According to r2SCAN+rVV10, ordered Sn0.5Ge0.5O (#129) (biaxially strained by +1.6% in the (001) plane, cell otherwise fixed) has an energy difference ΔE with respect to the unstrained lattice of 5.087 meV atom⁻¹ and a mean biaxial stress (tension positive) of 3.512 GPa. According to MACE-MPA-0 (machine-learned potential), Pb5S4Se (R-3m) (+1.6% uniaxial strain along [1-100], other dimensions held) has an energy difference ΔE with respect to the unstrained lattice of 1.706 meV atom⁻¹ and an applied uniaxial stress (σ > 0 for tension) of 1.209 GPa.